First-principles data

Q: What does rVV10 give for SnW3Se8 (space group P-3m1) (remark: doubtful: the cell and its end members may not have kept one structure)?
A: The SnSe$_2$–WSe$_2$ mixing energy (P$\bar{3}$m1 endmembers as reference) is 93.82 meV atom⁻¹.

Task: estimate the r2SCAN+rVV10 result for WSnSe$_4$ (space group P2/m) (remark: doubtful: the cell and its end members may not have kept one structure).
Answer: SnSe$_2$–WSe$_2$ mixing energy (P$\bar{3}$m1 endmembers as reference) 54.87 meV atom⁻¹

Q: What does LDA+SOC give for Sn3WSe8 (space group P-3m1) (remark: doubtful: it includes the strain energy of another functional's geometry)?
A: The SnSe$_2$–WSe$_2$ mixing energy (P$\bar{3}$m1 endmembers as reference) is 42.82 meV atom⁻¹.